Computed values

Crystal; Space group; Theory; Aggregate shear-wave velocity VS [km s⁻¹]; θD from the mean sound velocity [K]
orthorhombic V6Ir3Rh; Amm2; MACE-MPA-0 (machine-learned potential); 2.390; 335.7
monoclinic In3AlGa3P2As5; Cm; hybrid DFT (HSE06); 2.851; 325.0